Calculated properties

Calculations on cubic BaSnO$_{3}$ (space group Pm$\bar{3}$m, cubic) (uniaxially strained by -1% along [111]) with GLLB-SC yield a calculated band gap of 3.03 eV. Experimentally, unstrained BaSnO3 (perovskite, Pm-3m) has a band gap of 3.1 eV.